Calculated properties

HSE06+BSE run on NaLuTe2 (space group R-3m) (remark: doubtful) finished: binding energy of the lowest direct exciton = 0.390 eV, energy of the lowest bright exciton = 2.749 eV, refractive index at 589 nm with excitons = 3.280
PBEsol run on La3SnO (space group Pm-3m), +0.8% biaxial strain in the (001) plane (remark: without LO-TO splitting) finished: highest zone-center phonon = 365 cm⁻¹
r²SCANh run on Sr3Lu2O5Te (space group P4/mmm) finished: computed smallest direct gap = 3.412 eV, median energy of the optical transitions = 7.418 eV
PBEsol run on Ta2ZrN3 (space group Ima2), on the lattice of Ta2NbN3 finished: electron-phonon coupling constant λ = 0.260, electrons' mean free path at 300 K = 9.487 nm
r2SCAN run on Mo3Cr (space group Immm) finished: volume = 14.7 Å³ per atom
r²SCAN+rVV10 run on VSn2I6 (space group C2/m) (remark: doubtful) finished: electron effective mass = 1.51 electron masses
r2SCAN run on RuNiMgGa (space group F-43m) finished: density = 7.965 g/cm³, mean distance to the nearest neighbour = 2.581 Å, lattice constant a = 5.959 Å, mean distance from the Mg site to its 8 nearest neighbours = 2.581 Å
PBEsol run on η-Ti3N2 finished: elastic constant C33 = 423.3 GPa, elastic constant C44 = 63.07 GPa, Drude plasma energy (mean over directions) = 2.497 eV, Drude plasma energy (in the basal plane) = 2.311 eV, Drude plasma energy (along c) = 2.833 eV, resistivity times mean free path, ρλ (mean over directions) = 22.10 10⁻¹⁶ Ω m²